DFT results

| crystal | symmetry | system | theory | result |
|---|---|---|---|---|
| ScBN2 | R3m | - | DFT-PBE | atomic volume 10.1 Å^3/atom |
| orthorhombic TiNiSi | Pnma | -1.5% biaxial strain in the (010) plane, other dimensions held | SevenNet-l3i5 (machine-learned potential) | strain energy 7.047 meV/atom; mean in-plane stress σ∥ (positive = tensile) -5.891 GPa |
| YTi₂CoH₆ (yttrium titanium cobalt hydride) | Amm2, orthorhombic | - | DFT (LDA) | ΔEf -0.48 eV per atom |
| rock salt CSi | - | - | DFT (r2SCAN) | DOS near EF (about ±0.2 eV) 0.101 states/eV per atom |